| compound | symmetry | method | N(E) within ~0.4 eV of E_F [states/eV per atom] | spin polarization near the Fermi level [%] | largest local magnetic moment (spin contribution) [μ_B] | element-resolved orbital moment for the most magnetic element [μ_B] | G_Hill [GPa] | Young's modulus (Voigt–Reuss–Hill average) [GPa] |
|---|---|---|---|---|---|---|---|---|
| Zn₂RhMn | P4/mmm | GGA-PBEsol | 0.599 | -46.87 | 3.497 | 0.017 | 56.56 | 151.0 |